Relaxed structures from a DFT study of these cases:
- W on Ga's site with added H near the interface of amorphous Al2O3 on β-Ga2O3(-201)
- W on Ga's site near the interface of amorphous Al2O3 on β-Ga2O3(-201)

They can include metastable forms and reference structures, such as a clean host or a free molecule. Learned potentials proposed many of the starting structures, and made any amorphous part.

A periodic cell (Al48Ga59HO162W, charge -4), relaxed in r2SCAN:
271
Lattice="10.5862 0 0 0.3246 10.5813 0 0 0 25.3893" pbc="T T T"
Al 0.472 9.932 0.031
Ga 5.978 8.69 0.116
Ga 3.701 6.654 0.217
Ga 9.889 2.25 0.343
Ga 7.838 0.15 0.411
Ga 1.71 4.229 0.46
O 3.406 4.851 0.791
O 5.472 6.945 0.759
O 0.42 5.515 1.039
O 7.621 9.079 1.01
O 1 2.655 1.062
O 6.227 4.022 1.127
O 8.407 6.139 1.13
O 4.781 9.963 1.073
O 9.601 0.472 1.163
O 6.667 1.445 1.229
O 3.898 1.911 1.218
O 2.623 7.704 1.252
O 10.511 8.504 1.281
O 1.86 10.432 1.294
O 8.823 3.396 1.37
Ga 6.48 5.889 2.008
Ga 4.363 3.766 2.079
Ga 2.098 1.602 2.228
Ga 1.062 7.194 2.24
Ga 8.71 8.029 2.173
Ga 3.231 9.276 2.162
Ga 5.081 0.799 2.419
Ga 7.29 2.907 2.469
Ga 9.402 4.957 2.469
Ga 10.863 10.119 2.629
O 2.778 3.218 3.132
O 4.962 5.314 3.102
O 7.144 7.366 3.13
O 9.919 6.727 3.233
O 3.334 0.386 3.284
O 5.525 2.533 3.313
O 7.685 4.646 3.332
O 2.103 6.032 3.401
O 4.312 8.187 3.39
O 1.515 8.836 3.391
O 9.277 9.453 3.43
O 0.65 1.082 3.473
O 10.553 3.928 3.537
O 6.482 10.254 3.478
O 8.357 1.768 3.564
Ga 3.814 6.495 3.97
Ga 6.01 8.533 4.018
Ga 7.814 0.108 4.15
Ga 1.688 4.364 4.077
Ga 10.034 2.273 4.154
Ga 9.767 6.901 5.122
Ga 3.213 0.54 5.157
Ga 5.395 2.676 5.186
Ga 7.573 4.794 5.194
Ga 1.404 8.963 5.244
O 4.924 0.976 5.694
O 7.104 3.095 5.726
O 9.29 5.213 5.701
O 0.873 7.283 5.725
O 3.094 9.442 5.738
O 4.231 3.866 5.93
O 1.502 4.499 5.939
O 6.416 5.992 5.92
O 3.674 6.626 5.872
O 8.622 8.085 5.929
O 5.881 8.74 5.894
O 7.718 0.287 5.984
O 2.079 1.736 5.964
O 9.902 2.402 5.995
O 10.819 10.184 5.967
Ga 4.864 5.41 6.947
Ga 0.535 1.143 6.995
Ga 8.135 2.042 7.004
Ga 2.699 3.272 6.987
Ga 10.316 4.159 6.984
Ga 1.914 6.249 6.968
Ga 7.066 7.516 6.953
Ga 4.115 8.375 6.956
Ga 9.259 9.605 6.981
Ga 6.278 10.505 6.963
O 9.359 0.787 7.996
O 6.573 1.464 7.992
O 0.947 2.917 8.016
O 8.764 3.582 7.998
O 3.112 5.033 7.996
O 0.358 5.678 8.003
O 5.301 7.151 7.965
O 2.541 7.794 7.966
O 7.492 9.269 7.975
O 4.739 9.924 7.971
O 1.573 0.071 8.231
O 3.738 2.204 8.216
O 5.917 4.328 8.173
O 8.114 6.435 8.17
O 10.297 8.539 8.214
Ga 3.269 0.515 8.802
Ga 5.426 2.66 8.779
Ga 7.601 4.775 8.762
Ga 9.79 6.869 8.797
Ga 1.404 8.972 8.804
Ga 5.184 7.318 9.848
Ga 7.368 9.427 9.841
Ga 9.265 0.911 9.852
Ga 0.842 3.069 9.879
Ga 2.978 5.196 9.877
O 6.901 7.734 10.339
O 0.368 1.373 10.421
O 4.685 5.626 10.364
O 9.073 9.824 10.413
O 2.525 3.518 10.472
O 3.996 8.552 10.506
O 5.876 0.043 10.605
O 8.107 2.112 10.59
O 5.333 2.8 10.634
O 7.529 4.882 10.614
O 1.762 6.337 10.648
O 3.15 0.708 10.656
O 10.277 4.272 10.665
O 9.64 7.014 10.659
O 1.253 9.095 10.664
Ga 6.54 1.549 11.626
Ga 8.723 3.654 11.639
Ga 5.788 4.588 11.598
Ga 2.486 7.899 11.593
Ga 1.383 0.363 11.707
Ga 3.589 2.436 11.688
Ga 0.224 5.832 11.72
Ga 7.895 6.701 11.678
Ga 10.083 8.768 11.705
Ga 4.652 10.006 11.656
O 6.314 6.168 12.5
O 7.037 3.228 12.64
O 2.017 1.936 12.683
O 4.275 3.989 12.651
O 8.509 8.225 12.668
O 2.879 9.749 12.679
O 10.727 10.313 12.652
O 7.546 0.459 12.842
O 4.759 1.216 12.75
O 9.8 2.6 12.832
O 9.085 5.422 12.785
O 0.576 7.49 12.809
O 5.667 8.899 12.787
H 1.11 4.651 12.874
O 3.345 7.038 12.89
Ga 9.246 0.939 13.359
Ga 0.89 3.174 13.45
Ga 7.306 9.364 13.425
Ga 5.044 7.197 13.496
W 3.974 4.921 14.306
Al 7.029 3.293 14.421
Al 2.801 9.687 14.449
Al 4.659 1.21 14.561
Al 8.986 5.501 14.63
Al 0.543 7.566 14.617
O 6.044 4.661 14.723
O 4.457 10.138 14.941
O 6.31 1.77 15.021
O 2.329 5.199 15.018
O 8.624 3.789 15.06
O 1.267 0.165 15.197
O 9.088 0.978 15.201
O 10.591 5.971 15.175
O 2.133 8.207 15.181
O 0.731 2.864 15.259
O 5.492 7.601 15.25
O 7.305 9.562 15.27
O 7.913 6.661 15.414
O 9.965 8.709 15.412
O 3.492 2.092 15.573
Al 6.143 6.023 15.972
Al 7.327 0.661 16.122
Al 1.801 1.632 16.078
Al 9.641 2.693 16.218
Al 5.578 9.101 16.163
Al 10.472 10.293 16.18
Al 4.046 3.703 16.386
O 4.481 5.496 16.433
Al 8.406 8.202 16.381
Al 1.229 5.135 16.462
Al 2.354 8.244 16.964
O 5.631 0.149 17.086
O 7.988 2.215 17.123
O 0.089 1.315 17.153
O 10.411 4.139 17.226
O 3.927 9.053 17.277
O 8.74 10.202 17.26
O 6.955 5.094 17.35
O 1.464 6.743 17.369
O 6.751 8.116 17.378
O 2.542 4.056 17.462
O 0.997 9.357 17.506
O 2.529 0.969 17.645
O 9.28 7.161 17.728
Al 4.061 0.142 17.915
O 5.065 3.298 17.896
Al 6.993 3.364 18.145
Al 1.018 0.337 18.325
Al 8.149 5.905 18.319
Al 0.292 7.438 18.657
Al 7.833 0.534 18.808
Al 3.754 4.174 18.753
Al 10.192 4.106 18.958
O 8.449 4.261 19.071
Al 6.637 8.29 19.118
O 6.708 1.885 19.261
O 10.727 5.742 19.568
O 2.115 7.908 19.649
O 4.363 0.475 19.666
O 4.167 5.588 19.692
O 7.447 6.786 19.705
O 4.933 8.372 19.727
O 7.566 9.635 19.727
O 9.188 0.659 19.884
O 0.438 2.872 19.899
O 10.297 8.565 19.943
O 1.169 0.141 19.999
O 3.455 2.998 20.06
Al 3.627 7.208 20.119
Al 5.209 2.101 20.229
Al 1.911 3.082 20.849
Al 4.417 9.748 20.797
Al 10.541 1.259 20.918
Al 1.234 9.073 20.871
Al 9.063 9.603 20.867
O 5.816 3.742 20.967
Al 5.03 5.315 21.345
Al 0.33 5.843 21.305
Al 7.983 6.49 21.367
O 1.647 4.67 21.702
O 9.243 5.249 21.832
O 4.103 6.886 21.809
O 2.93 9.436 21.781
O 5.388 1.492 21.95
O 8.638 8.025 21.919
O 10.598 10.226 21.942
O 1.568 1.82 21.973
O 0.91 7.347 22.007
O 6.415 6.246 22.08
O 5.56 9.336 22.073
O 9.497 2.204 22.23
O 8.15 10.56 22.309
Al 6.165 0.096 22.725
Al 5.61 3.139 22.745
O 4.297 4.424 22.773
Al 5.495 7.663 22.821
Al 8.897 3.736 22.878
Al 9.263 0.644 23.219
Al 2.655 4.761 23.185
O 7.201 3.698 23.47
Al 3.117 9.419 23.564
Al 1.748 1.718 23.694
Al 0.991 7.376 23.742
Al 8.633 8.284 23.67
O 6.926 7.968 23.983
O 3.07 0.538 24.1
O 2.08 3.401 24.154
O 2.205 6.146 24.197
O 9.876 7.038 24.226
O 4.29 8.184 24.176
O 1.537 8.96 24.254
O 0.246 1.02 24.351
O 5.284 2.418 24.389
O 9.768 4.149 24.373
O 9.421 9.72 24.392
O 6.216 10.509 24.477
O 8.274 1.664 24.651
Al 4.513 0.969 25.145
Al 6.833 2.879 25.138
Al 9.6 5.645 25.281

A periodic cell (Al48Ga59HO162W, charge -3, net moment 1 μB), relaxed in r2SCAN:
271
Lattice="10.5862 0 0 0.3246 10.5813 0 0 0 25.3893" pbc="T T T"
Al 0.463 9.921 0.032
Ga 5.973 8.681 0.12
Ga 3.695 6.648 0.221
Ga 9.882 2.242 0.343
Ga 7.832 0.142 0.416
Ga 1.703 4.221 0.461
O 3.399 4.845 0.79
O 5.465 6.939 0.763
O 0.412 5.506 1.04
O 7.615 9.071 1.011
O 0.993 2.647 1.061
O 6.22 4.015 1.128
O 8.401 6.133 1.133
O 4.774 9.957 1.075
O 9.593 0.466 1.164
O 6.66 1.44 1.23
O 3.891 1.906 1.22
O 2.617 7.699 1.253
O 10.504 8.497 1.282
O 1.853 10.427 1.295
O 8.82 3.392 1.371
Ga 6.477 5.885 2.01
Ga 4.359 3.763 2.079
Ga 2.093 1.6 2.229
Ga 1.057 7.192 2.241
Ga 8.706 8.026 2.176
Ga 3.224 9.274 2.163
Ga 5.076 0.798 2.419
Ga 7.286 2.906 2.469
Ga 9.4 4.954 2.468
Ga 10.859 10.119 2.63
O 2.773 3.218 3.131
O 4.957 5.312 3.103
O 7.139 7.364 3.133
O 9.916 6.725 3.234
O 3.33 0.386 3.285
O 5.522 2.532 3.314
O 7.682 4.646 3.332
O 2.098 6.033 3.403
O 4.307 8.188 3.392
O 1.511 8.836 3.391
O 9.273 9.452 3.432
O 0.646 1.082 3.474
O 10.548 3.929 3.541
O 6.477 10.256 3.48
O 8.352 1.769 3.567
Ga 3.81 6.496 3.967
Ga 6.006 8.535 4.016
Ga 1.684 4.365 4.076
Ga 7.811 0.109 4.151
Ga 10.03 2.273 4.154
Ga 9.77 6.908 5.121
Ga 3.212 0.547 5.154
Ga 5.396 2.681 5.185
Ga 7.576 4.801 5.192
Ga 1.403 8.972 5.243
O 4.92 0.985 5.701
O 7.103 3.106 5.73
O 9.29 5.224 5.707
O 0.872 7.294 5.732
O 3.091 9.452 5.744
O 4.236 3.873 5.931
O 1.505 4.508 5.94
O 6.42 5.999 5.921
O 3.676 6.632 5.871
O 8.627 8.093 5.932
O 5.88 8.748 5.894
O 7.716 0.297 5.986
O 2.083 1.743 5.968
O 9.902 2.413 5.997
O 10.819 10.195 5.966
Ga 4.869 5.417 6.94
Ga 7.07 7.526 6.945
Ga 0.534 1.153 6.991
Ga 8.134 2.055 7.005
Ga 2.701 3.282 6.983
Ga 10.319 4.17 6.985
Ga 1.92 6.26 6.966
Ga 4.118 8.385 6.951
Ga 9.262 9.617 6.977
Ga 6.278 10.517 6.966
O 9.359 0.802 7.997
O 6.573 1.479 7.998
O 0.953 2.929 8.019
O 8.768 3.595 8.005
O 3.12 5.044 7.999
O 0.368 5.688 8.011
O 5.306 7.161 7.963
O 2.551 7.8 7.977
O 7.494 9.28 7.975
O 4.74 9.93 7.983
O 1.566 0.086 8.239
O 3.736 2.226 8.229
O 5.916 4.348 8.189
O 8.11 6.456 8.183
O 10.298 8.56 8.224
Ga 3.264 0.534 8.787
Ga 5.427 2.677 8.785
Ga 7.605 4.791 8.763
Ga 9.795 6.885 8.784
Ga 1.411 8.98 8.807
Ga 9.269 0.938 9.848
Ga 5.197 7.331 9.831
Ga 7.377 9.451 9.832
Ga 0.855 3.083 9.876
Ga 2.994 5.211 9.871
O 0.368 1.396 10.438
O 4.696 5.646 10.387
O 6.904 7.764 10.361
O 9.074 9.855 10.428
O 2.531 3.543 10.499
O 5.887 0.091 10.581
O 8.11 2.147 10.586
O 7.533 4.92 10.627
O 4.02 8.54 10.56
O 3.144 0.724 10.654
O 5.324 2.842 10.654
O 10.29 4.289 10.67
O 1.801 6.347 10.691
O 9.661 7.032 10.657
O 1.273 9.101 10.673
Ga 6.549 1.584 11.613
Ga 8.73 3.678 11.632
Ga 5.788 4.61 11.606
Ga 4.661 10.062 11.608
Ga 1.397 0.363 11.696
Ga 3.59 2.477 11.711
Ga 0.241 5.843 11.708
Ga 7.917 6.715 11.662
Ga 2.507 7.892 11.652
Ga 10.113 8.783 11.682
O 6.324 6.203 12.521
O 7.032 3.266 12.641
O 4.757 1.249 12.746
O 2.028 1.94 12.704
O 4.283 4.046 12.725
O 8.547 8.233 12.672
O 2.888 9.723 12.68
O 10.746 10.32 12.66
O 7.567 0.515 12.845
O 9.796 2.627 12.838
O 9.097 5.444 12.785
O 0.629 7.499 12.808
O 5.733 9.022 12.756
H 1.122 4.656 12.89
O 3.436 6.993 12.932
Ga 9.276 0.96 13.357
Ga 0.886 3.181 13.444
Ga 5.14 7.377 13.365
Ga 7.387 9.416 13.415
Al 7.027 3.309 14.417
W 4.061 5.004 14.391
Al 2.79 9.686 14.448
Al 4.655 1.207 14.548
Al 9.006 5.505 14.621
Al 0.544 7.574 14.612
O 6.058 4.717 14.707
O 4.452 10.133 14.926
O 6.293 1.795 15.028
O 2.364 5.147 15.025
O 8.617 3.802 15.064
O 1.255 0.159 15.189
O 9.085 0.977 15.2
O 10.617 5.965 15.163
O 5.471 7.568 15.173
O 2.136 8.198 15.177
O 0.728 2.865 15.258
O 7.293 9.558 15.259
O 7.935 6.67 15.41
O 9.964 8.708 15.407
O 3.476 2.09 15.557
Al 6.218 6.07 15.998
Al 7.315 0.663 16.121
Al 1.782 1.618 16.074
Al 5.563 9.085 16.125
Al 9.634 2.69 16.217
Al 10.471 10.292 16.177
Al 4.013 3.639 16.404
O 4.501 5.482 16.354
Al 8.422 8.212 16.394
Al 1.219 5.125 16.459
Al 2.338 8.242 16.966
O 5.622 0.125 17.071
O 7.981 2.208 17.113
O 0.088 1.311 17.15
O 10.41 4.133 17.227
O 8.724 10.178 17.249
O 6.712 8.054 17.34
O 3.927 9.026 17.251
O 6.958 5.09 17.354
O 1.462 6.731 17.361
O 2.554 4.058 17.461
O 0.993 9.36 17.497
O 2.532 0.951 17.632
O 9.278 7.154 17.73
Al 4.058 0.109 17.915
O 5.057 3.306 17.881
Al 6.993 3.347 18.151
Al 1.016 0.333 18.329
Al 8.165 5.884 18.332
Al 0.296 7.415 18.673
Al 7.819 0.504 18.812
Al 3.744 4.138 18.782
Al 10.191 4.082 18.963
O 8.446 4.233 19.067
Al 6.616 8.255 19.1
O 6.689 1.861 19.246
O 10.716 5.722 19.568
O 2.099 7.887 19.636
O 4.359 0.447 19.661
O 4.154 5.569 19.685
O 7.438 6.764 19.701
O 4.915 8.348 19.712
O 7.553 9.598 19.705
O 9.177 0.637 19.879
O 0.439 2.846 19.894
O 10.289 8.547 19.941
O 1.163 0.123 19.999
O 3.443 2.958 20.064
Al 3.609 7.187 20.122
Al 5.205 2.068 20.242
Al 4.41 9.722 20.797
Al 10.528 1.237 20.922
Al 1.901 3.057 20.862
Al 1.222 9.057 20.877
Al 9.05 9.578 20.87
O 5.802 3.719 20.956
Al 5.022 5.295 21.346
Al 0.319 5.823 21.312
Al 7.973 6.475 21.371
O 1.64 4.651 21.7
O 9.232 5.23 21.827
O 4.093 6.865 21.805
O 2.921 9.411 21.777
O 8.629 8.008 21.919
O 10.587 10.207 21.939
O 5.381 1.469 21.953
O 1.553 1.795 21.98
O 0.904 7.33 22.004
O 6.404 6.228 22.078
O 5.556 9.312 22.067
O 9.484 2.186 22.225
O 8.139 10.542 22.3
Al 6.157 0.072 22.73
Al 5.6 3.119 22.748
O 4.287 4.402 22.765
Al 5.486 7.644 22.826
Al 8.886 3.717 22.88
Al 9.25 0.629 23.221
Al 2.648 4.747 23.187
O 7.189 3.683 23.467
Al 3.107 9.403 23.565
Al 1.738 1.703 23.702
Al 0.982 7.362 23.742
Al 8.625 8.268 23.674
O 6.917 7.953 23.983
O 3.061 0.522 24.1
O 2.072 3.388 24.155
O 2.198 6.132 24.197
O 9.868 7.022 24.223
O 4.278 8.166 24.174
O 1.525 8.947 24.252
O 0.233 1.007 24.352
O 5.273 2.402 24.39
O 9.758 4.136 24.372
O 9.41 9.708 24.391
O 6.205 10.492 24.478
O 8.264 1.653 24.65
Al 4.501 0.954 25.149
Al 6.821 2.866 25.14
Al 9.59 5.632 25.282

A periodic cell (Al48Ga59HO162W, charge +2), relaxed in r2SCAN:
271
Lattice="10.5862 0 0 0.3246 10.5813 0 0 0 25.3893" pbc="T T T"
Al 0.453 9.94 0.032
Ga 5.968 8.684 0.132
Ga 3.681 6.66 0.217
Ga 7.825 0.147 0.423
Ga 9.88 2.259 0.351
Ga 1.691 4.236 0.452
O 3.379 4.86 0.825
O 5.446 6.948 0.796
O 7.601 9.081 1.045
O 0.984 2.676 1.1
O 0.396 5.517 1.076
O 4.762 9.954 1.105
O 9.587 0.474 1.185
O 3.882 1.915 1.24
O 6.212 4.021 1.152
O 8.388 6.14 1.165
O 6.65 1.437 1.263
O 2.612 7.693 1.284
O 10.488 8.495 1.309
O 1.848 10.434 1.317
O 8.829 3.39 1.42
Ga 6.467 5.886 2.014
Ga 4.348 3.764 2.082
Ga 2.084 1.603 2.23
Ga 1.043 7.186 2.234
Ga 8.697 8.027 2.18
Ga 3.216 9.278 2.157
Ga 5.076 0.797 2.41
Ga 7.279 2.903 2.469
Ga 9.396 4.948 2.472
Ga 10.849 10.117 2.627
O 4.952 5.308 3.131
O 2.777 3.209 3.173
O 7.133 7.359 3.161
O 3.327 0.386 3.297
O 5.517 2.53 3.33
O 9.906 6.718 3.256
O 7.68 4.641 3.354
O 2.075 6.04 3.437
O 4.288 8.198 3.425
O 1.498 8.833 3.402
O 0.641 1.075 3.499
O 9.271 9.445 3.463
O 6.457 10.268 3.515
O 8.329 1.778 3.605
O 10.528 3.943 3.587
Ga 3.794 6.499 3.936
Ga 5.996 8.541 3.992
Ga 7.804 0.107 4.136
Ga 10.019 2.27 4.134
Ga 1.672 4.361 4.062
Ga 3.215 0.524 5.143
Ga 9.775 6.891 5.114
Ga 5.402 2.654 5.178
Ga 7.587 4.773 5.192
Ga 1.398 8.96 5.23
O 4.905 0.976 5.734
O 7.09 3.097 5.766
O 9.281 5.228 5.751
O 0.859 7.296 5.763
O 3.072 9.447 5.773
O 4.25 3.842 5.945
O 1.515 4.496 5.939
O 6.434 5.965 5.935
O 3.68 6.61 5.863
O 8.633 8.061 5.946
O 5.88 8.722 5.885
O 7.707 0.273 5.987
O 2.092 1.717 5.973
O 9.898 2.401 5.993
O 10.82 10.173 5.984
Ga 4.884 5.386 6.914
Ga 1.929 6.237 6.934
Ga 7.071 7.502 6.922
Ga 4.123 8.352 6.916
Ga 0.525 1.145 6.962
Ga 8.135 2.035 6.994
Ga 2.709 3.252 6.957
Ga 10.324 4.151 6.971
Ga 9.247 9.606 6.954
Ga 6.279 10.488 6.951
O 5.307 7.135 7.946
O 9.347 0.791 7.995
O 6.585 1.44 8.017
O 0.954 2.911 7.995
O 8.777 3.57 8.021
O 3.135 5.025 7.98
O 0.391 5.665 8.031
O 2.557 7.766 7.985
O 7.482 9.242 7.977
O 4.748 9.887 7.98
O 1.555 0.092 8.234
O 3.737 2.212 8.242
O 5.918 4.326 8.208
O 8.086 6.446 8.216
O 10.273 8.557 8.216
Ga 3.27 0.504 8.728
Ga 9.788 6.871 8.721
Ga 1.396 8.978 8.71
Ga 5.439 2.646 8.763
Ga 7.61 4.764 8.758
Ga 9.228 0.931 9.835
Ga 0.83 3.046 9.834
Ga 3.069 5.131 9.82
Ga 5.221 7.291 9.79
Ga 7.378 9.401 9.822
O 0.333 1.373 10.43
O 2.518 3.486 10.45
O 4.757 5.612 10.371
O 6.895 7.726 10.424
O 9.061 9.839 10.422
O 5.891 0.029 10.596
O 3.145 0.638 10.616
O 8.071 2.127 10.628
O 10.259 4.234 10.636
O 7.54 4.907 10.646
O 9.71 7.024 10.621
O 4.044 8.485 10.551
O 1.265 9.064 10.602
O 5.312 2.804 10.659
O 1.963 6.21 10.877
Ga 1.383 0.287 11.614
Ga 6.524 1.542 11.638
Ga 3.578 2.357 11.583
Ga 8.713 3.642 11.646
Ga 5.823 4.575 11.612
Ga 0.201 5.795 11.622
Ga 2.503 7.944 11.572
Ga 10.113 8.76 11.63
Ga 4.695 9.986 11.592
Ga 7.935 6.666 11.673
O 2.047 1.819 12.645
O 4.155 4.191 12.558
O 10.755 10.267 12.633
O 4.748 1.208 12.713
O 6.951 3.302 12.719
O 6.424 6.067 12.699
O 3.697 6.857 12.71
O 8.601 8.174 12.67
O 2.896 9.59 12.65
O 7.548 0.448 12.829
O 9.733 2.549 12.849
O 9.16 5.42 12.761
O 0.767 7.46 12.824
O 5.761 8.938 12.797
O 1.177 4.625 12.899
W 2.835 5.271 13.333
Ga 9.24 0.863 13.361
Ga 7.437 9.356 13.425
Ga 0.823 2.858 13.479
Ga 5.322 7.306 13.463
Al 2.785 9.709 14.435
Al 4.705 1.099 14.524
Al 6.925 3.329 14.522
Al 9.136 5.465 14.588
H 2.758 6.41 14.556
Al 0.561 7.625 14.639
O 3.012 4.347 14.808
O 4.471 10.039 14.89
O 6.317 1.714 14.976
O 1.29 0.238 15.122
O 8.573 3.841 15.068
O 9.081 0.953 15.195
O 5.691 4.455 15.217
O 0.208 5.916 15.162
O 2.138 8.258 15.217
O 0.749 2.9 15.291
O 8.007 6.633 15.316
O 5.323 7.311 15.306
O 7.261 9.452 15.261
O 9.965 8.718 15.419
O 3.587 2.098 15.471
Al 6.434 6.017 15.932
Al 7.28 0.648 16.143
Al 1.849 1.644 16.053
Al 4.181 3.698 16.101
Al 5.534 9.02 16.183
Al 10.453 10.324 16.216
Al 9.611 2.681 16.251
Al 8.43 8.269 16.452
Al 1.144 5.175 16.642
O 5.603 0.116 17.034
Al 2.302 8.331 17.044
O 0.07 1.349 17.138
O 7.945 2.249 17.063
O 2.739 4.366 17.224
O 8.699 10.182 17.249
O 10.42 4.123 17.286
O 6.719 8.061 17.35
O 3.924 9.048 17.262
O 6.895 5.213 17.416
O 1.429 6.797 17.37
O 0.989 9.465 17.48
O 2.549 1.019 17.606
O 5.071 3.448 17.689
O 9.271 7.156 17.724
Al 4.064 0.139 17.935
Al 6.956 3.368 18.132
Al 1.01 0.426 18.347
Al 8.151 5.928 18.404
Al 3.782 4.172 18.678
Al 0.272 7.423 18.743
Al 7.784 0.513 18.861
Al 10.131 4.073 19.029
O 8.394 4.238 19.041
Al 6.592 8.268 19.138
O 6.612 1.879 19.178
O 4.154 5.595 19.624
O 10.672 5.727 19.579
O 2.071 7.908 19.596
O 4.34 0.456 19.672
O 7.44 6.803 19.749
O 4.888 8.366 19.711
O 7.528 9.618 19.723
O 9.156 0.678 19.889
O 0.441 2.845 19.882
O 3.419 2.977 19.925
O 1.158 0.148 20.001
O 10.265 8.58 19.953
Al 3.581 7.197 20.122
Al 5.178 2.069 20.267
Al 1.921 3.072 20.837
Al 4.391 9.731 20.819
Al 10.524 1.256 20.946
O 5.768 3.716 20.932
Al 1.206 9.089 20.893
Al 9.032 9.596 20.91
Al 5.001 5.299 21.331
Al 0.306 5.824 21.337
Al 7.958 6.492 21.427
O 1.639 4.659 21.682
O 9.221 5.233 21.843
O 4.066 6.856 21.793
O 2.898 9.408 21.782
O 8.621 8.028 21.949
O 10.578 10.228 21.948
O 5.363 1.472 21.964
O 1.576 1.818 21.968
O 0.897 7.336 22.004
O 6.378 6.224 22.092
O 5.531 9.312 22.09
O 9.489 2.204 22.243
O 8.124 10.565 22.316
O 4.263 4.394 22.745
Al 6.139 0.073 22.751
Al 5.583 3.128 22.755
Al 5.465 7.637 22.839
Al 8.877 3.726 22.908
Al 9.236 0.65 23.237
Al 2.632 4.752 23.183
O 7.173 3.692 23.472
Al 3.092 9.402 23.575
Al 1.733 1.714 23.695
Al 0.972 7.37 23.747
Al 8.611 8.28 23.703
O 6.901 7.953 24.004
O 3.047 0.523 24.11
O 2.051 3.401 24.164
O 2.181 6.128 24.219
O 9.859 7.033 24.243
O 4.252 8.144 24.194
O 1.512 8.952 24.271
O 0.227 1.027 24.368
O 5.255 2.414 24.403
O 9.741 4.14 24.413
O 9.392 9.728 24.414
O 6.192 10.497 24.506
O 8.252 1.676 24.68
Al 4.481 0.968 25.147
Al 6.805 2.878 25.136
Al 9.578 5.65 25.301
